r2SCAN meta-GGA run on NiSi [Pnma, No. 62], vacancy-mediated migration of lanthanum, Si-site species + V_Si pair, cell setting with b < a < c finished: Bader charge on La in the most stable configuration = 1.39 e, magnetic moment of the lanthanum atom in the minimum-energy configuration = 0 μB, relaxation volume in the lowest-energy state = 12.1 Å³, nearest lanthanum-nickel separation in the lowest-energy state = 2.64 Å, nearest lanthanum-silicon separation in the lowest-energy state = 2.87 Å
r2SCAN meta-GGA run on NiSi2 [Fm-3m], La on Si's site finished: QTAIM atomic charge q(La) = 1.15 e, μ(La) = 0 μB, relaxation volume = 26.0 Å³, closest La-Ni contact = 2.58 Å, closest La-Si contact = 2.86 Å
r2SCAN (VASP) run on Au [Fm-3m, No. 225], substitutional La on the Au site at the (111) intrinsic stacking fault finished: Bader charge on La at the site closest to the fault plane = 1.7 e, minimum La–Au separation for the site nearest the fault plane = 3.017 Å, off-site shift Δr(La) at the site closest to the fault = 0.03 Å, QTAIM charge of La at a site remote from the fault = 1.6 e, smallest lanthanum–gold separation well away from the fault = 3.003 Å, off-center displacement of La far from the fault = 0.00 Å
r2SCAN meta-GGA run on hexagonal La2O3, strontium incorporated on the lanthanum sublattice adjacent to hafnium incorporated on the lanthanum sublattice, defect charge 0, O site with CN = 4, host d(O–La) = 2.37–2.45 Å finished: net Bader charge of one lanthanum atom located 3.1 Å from the centre of the defect = 2.08 e, net Bader charge of one oxygen atom located 3.5 Å from the centre of the defect = -1.42 e, net Bader charge of one lanthanum atom located 3.6 Å from the centre of the defect = 2.08 e, avg. Bader charge (2 O sites, 3.9 Å from defect center) = -1.40 e, net Bader charge of one lanthanum atom located 4.6 Å from the centre of the defect = 2.08 e, net Bader charge of one lanthanum atom located 4.7 Å from the centre of the defect = 2.09 e